{"formula": "Zn-doped BAs (F-43m, 6.25% of B sites substituted, 2.3×10²¹ cm⁻³)", "case": "non-SOC calculation, ordered array of neutral impurities, host at its undoped r2SCAN lattice constants", "xc": "r²SCAN", "remark": "not checked against measurements", "number of free holes per dopant": 1}